HSE06 predicts that triclinic In3Au6Bi2Sb (space group P1, triclinic) (remark: doubtful: the cell and its end members may not have kept one structure) has a ΔH_mix relative to InAu2Sb (Pm) and InAu2Bi (Pm) of 3.718 meV per atom.